Within r2SCAN, a regular O atom (as a self-trapping site) near the interface of amorphous HfO2 on amorphous SiO2 (4.6 Å from interface 2 in a-HfO2, coordinated by 2 Hf) (remark: one site in one model; shallow levels aren't counted; a charge that is stable in HSE06 wasn't tried in r2SCAN) is found to have a stable defect charge from VBM to CBM of amorphous HfO2 of 0.00 e.